Simulation summary

Crystal	Space group	Case	Method	Remark	Result
BaCaZr2O6	Amm2	-	MACE-MPA-0 (machine-learned potential)	-	softest optical mode frequency at q = 0 (negative if unstable) -93.05 cm-1
tetragonal Hf2CoRh	No. 123	-	PET-OMat-S (machine-learned potential)	-	softest optical mode frequency at q = 0 (negative if unstable) 78.11 cm-1
tetragonal ordered MgSe0.8Te0.2	No. 139	-	MACE-MPA-0 (machine-learned potential)	-	softest optical mode frequency at q = 0 (negative if unstable) 50.48 cm-1
cubic Cr3Co	No. 223	-	PBEsol	-	softest optical mode frequency at q = 0 (negative if unstable) 148.6 cm-1
triclinic C10H24Cu2N4O8	No. 2	under 8 GPa	r²SCAN+D3(BJ)	not the ground state	softest optical mode frequency at q = 0 (negative if unstable) 92.05 cm-1
rhombohedral BaZn2Si	No. 160	-	MACE-MPA-0 (machine-learned potential)	-	softest optical mode frequency at q = 0 (negative if unstable) 69.14 cm-1
BaCuPSe4	I-4	-	SevenNet-l3i5 (machine-learned potential)	-	softest optical mode frequency at q = 0 (negative if unstable) 29.15 cm-1
orthorhombic MgIrSn2	No. 63	-	PET-OMat-S (machine-learned potential)	-	softest optical mode frequency at q = 0 (negative if unstable) 72.34 cm-1
trigonal LaBiGeN2O2	No. 156	-	PBEsol	-	softest optical mode frequency at q = 0 (negative if unstable) 66.86 cm-1; one-third of the trace of the high-frequency dielectric tensor 6.782; long-wavelength index of refraction (isotropic average) 2.604
Ti2WRuN4	P-6m2	-	SevenNet-l3i5 (machine-learned potential)	-	softest optical mode frequency at q = 0 (negative if unstable) -347.5 cm-1
cubic LaIn3	No. 221	-	PET-MAD-S 1.6 (machine-learned potential)	-	softest optical mode frequency at q = 0 (negative if unstable) 63.45 cm-1
monoclinic Co2Pt2Cu3	No. 12	-	MACE-MPA-0 (machine-learned potential)	-	softest optical mode frequency at q = 0 (negative if unstable) 83.37 cm-1
tetragonal ScHfCoZn	No. 99	-	MACE-MPA-0 (machine-learned potential)	-	softest optical mode frequency at q = 0 (negative if unstable) 97.80 cm-1
orthorhombic PdSiSe	No. 29	-	PET-MAD-S 1.6 (machine-learned potential)	-	softest optical mode frequency at q = 0 (negative if unstable) 104.8 cm-1
GdCuO2	R-3m	-	SevenNet-l3i5 (machine-learned potential)	-	softest optical mode frequency at q = 0 (negative if unstable) 108.8 cm-1
InGaAl3Sb5	Cm	-	PET-OMat-S+D3(BJ) (machine-learned potential)	-	softest optical mode frequency at q = 0 (negative if unstable) 38.08 cm-1